Simulation summary

Crystal & Symmetry & Theory & Remark & Energy of mixing from BiNbO4 and SbNbO4 in the Cmc21 structure [meV/atom] \\
\hline
BiSbNb2O8 & Cm & optB86b-vdW & doubtful: it includes the strain energy of another functional's geometry & 17.83 \\